WC predicts that Fe2Ni10AsP (space group I4/mmm) (remark: doubtful: it includes the strain energy of another functional's geometry) has a mixing energy relative to FeNi5P and FeNi5As in the P4/mmm structure of 8.622 meV/atom.